First-principles data

## BaSrScNbO6 (Cm), +1% biaxial strain in the (001) plane, other dimensions held
r2SCAN results
remark: without LO-TO splitting
highest Γ-point phonon frequency: 791 cm⁻¹

## Al8P5Sb3 (Pm), +0.75% equibiaxial strain in (010)
r2SCAN results
remark: without LO-TO splitting
highest Γ-point phonon frequency: 442 cm⁻¹